Computed values

Task: estimate the transition-state theory on r2SCAN+rVV10 result for the reaction O-H* + O-Ti(OiPr)3* → (O)2Ti(OiPr)2* + iPrOH (later ligand exchange; following O-H* + Ti(OiPr)4 → O-Ti(OiPr)3* + iPrOH; the grafted Ti is bonded to two O and one OH of the surface) on (001) surface of monoclinic HfO2, hydroxylated with 7.6 bridging OH per nm² (in-plane supercell area of 1.06 nm²) (remark: this method missed its lab check on barriers; the products lie above the transition state).
Answer: log₁₀(k/s⁻¹) for barrier crossing at 100 °C 4.6, log₁₀(k/s⁻¹) for barrier crossing at 200 °C 6.4, log₁₀(k/s⁻¹) for barrier crossing at 300 °C 7.6 and log₁₀(k/s⁻¹) for barrier crossing at 400 °C 8.4